{"compound": "ordered Sn0.1Si0.4Ge0.5", "space_group": "I-4m2, #119", "method": "GGA-PBE", "frequency of the lowest Γ-point optical mode (negative values denote imaginary frequencies) [cm⁻¹]": 52.12}
{"compound": "hcp scandium", "system": "pressurized to 6 GPa", "method": "GGA-PBEsol", "ΔV/V0 [%]": -8.633}